Calculated properties

Compound & Symmetry & System & observed & Theory & Remark & Surface energy γ [J m-2] \\
\hline
orthorhombic HfPtSi2(100) slab & Pmn2_1, #31 & d_slab = 8.2 Å & - & DFT-PBEsol & doubtful: it includes the strain energy of another functional's geometry & 1.4 \\
rock-salt PbS(001) slab & - & d_slab = 14.6 Å & - & PET-MAD-S 1.6 (machine-learned potential) & - & 0.3 \\
cubic RhSn(001) slab & P2_13, #198 & d_slab = 10.2 Å & - & DFT-PBEsol & doubtful: it includes the strain energy of another functional's geometry & 1.2 \\
monoclinic W4Mo(110) slab & C2/m, #12 & d_slab = 8.5 Å & - & DFT-PBE & - & 3.5 \\
hexagonal Ni2SeS(11-20) slab & P-6m2, #187 & d_slab = 3.6 Å & - & RPBE & doubtful: it includes the strain energy of another functional's geometry & 0.1 \\
rhombohedral Si4C(11-20) slab & R3m, #160 & d_slab = 5.2 Å & - & DFT-r2SCAN & - & 1.1 \\
ZnWO4 & P2/c & (001) surface, 4.9 Å film & - & PET-OMAD-S (machine-learned potential) & - & 0.7 \\
rhombohedral VWCN(11-20) slab & R3m, #160 & d_slab = 4.5 Å & - & DFT-PBE & doubtful: it includes the strain energy of another functional's geometry & 2.4 \\
γ-SnF2(001) slab & - & d_slab = 10.3 Å & - & SevenNet-l3i5 (machine-learned potential) & - & 0.1 \\
argutite (GeO2) & - & (100) facet, d_slab = 4.4 Å & - & RPBE & doubtful: it includes the strain energy of another functional's geometry & 0.4 \\
monoclinic Al4As3Sb(010) slab & Cm, #8 & d_slab = 6.2 Å & - & DFT-PBEsol & - & 0.8 \\
SiO2 & I-4 & (110) surface, 18.8 Å film & SiO2 (amorphous): mean surface energy = 0.259 J/m² (296 K, surface enthalpy, dried precipitated silica gel, heat of solution calorimetry) & DFT-PBE & - & 1.6 \\
Al2O3 & R-3 & (11-20) surface, 9.6 Å film & Al2O3 (phase not stated): mean surface energy = 0.905 J/m² (polycrystal) & rSCAN & doubtful: it includes the strain energy of another functional's geometry & 2.0 \\
TiPdSi2 & Pmc21 & (010) surface, 9.5 Å film & - & DFT-r2SCAN & - & 1.4 \\
tetragonal BPS4(100) slab & I-4, #82 & d_slab = 7.9 Å & - & DFT (LDA) & doubtful: it includes the strain energy of another functional's geometry & 0.8 \\
rhombohedral MgNi4S6(0001) slab & R-3, #148 & d_slab = 10.7 Å & - & DFT-PBEsol & - & 1.0 \\
tetragonal KNaH2(110) slab & P4/mmm, #123 & d_slab = 7.7 Å & - & DFT (LDA) & - & 0.2 \\
monoclinic Ge2Sb2Te5(010) slab & Cm, #8 & d_slab = 12.0 Å & - & SevenNet-l3i5 (machine-learned potential) & - & 0.1 \\
rhombohedral CoNiSi4(11-20) slab & R-3m, #166 & d_slab = 3.8 Å & - & DFT-PBE & doubtful: it includes the strain energy of another functional's geometry & 1.4 \\
trigonal AlBN2(11-20) slab & P3m1, #156 & d_slab = 5.7 Å & - & DFT-PBEsol & - & 0.9 \\
SnGe4C & P3m1 & (11-20) surface, 7.8 Å film & - & DFT-PBE & - & 0.3 \\
tetragonal Zr3Ga2(100) slab & P4/mbm, #127 & d_slab = 7.3 Å & - & DFT-PBE & doubtful: it includes the strain energy of another functional's geometry & 2.1 \\
ZrPtSi & F-43m & (110) surface, 4.3 Å film & - & rSCAN & doubtful: it includes the strain energy of another functional's geometry & 2.0 \\
monoclinic MgIn2Sb(010) slab & Cm, #8 & d_slab = 10.3 Å & - & DFT-PBEsol & - & 0.5 \\
theta-CuGa2 & P4/mmm & (001) surface, 5.8 Å film & - & DFT-PBE & doubtful: it includes the strain energy of another functional's geometry & 0.8 \\
tetragonal NiCu(001) slab & P4/nmm, #129 & d_slab = 21.1 Å & - & DFT-PBEsol & - & 1.8 \\
AlPO4 & P21 & (001) surface, 13.4 Å film & - & MACE-MPA-0 (machine-learned potential) & - & 1.0 \\
orthorhombic Zn3O2S(100) slab & Imm2, #44 & d_slab = 3.5 Å & - & MACE-MPA-0 (machine-learned potential) & - & 0.4 \\
monoclinic Ru2Cu3Al5(110) slab & C2/m, #12 & d_slab = 11.9 Å & - & DFT-PBEsol & - & 1.9 \\
rutile-type ZrO2(001) slab & - & d_slab = 8.1 Å & ZrO2 (monoclinic, P21/c): mean surface energy = 3.4 J/m² (surface enthalpy, anhydrous surface, averaged over facets, calorimetry on nanoparticles) & DFT-PBEsol & - & 1.9 \\
hexagonal Ni3Sn(0001) slab & - & d_slab = 10.5 Å & - & SevenNet-0 (machine-learned potential) & - & 1.2 \\
TiN(001) slab & - & d_slab = 6.3 Å & - & MACE-MPA-0 (machine-learned potential) & - & 1.3 \\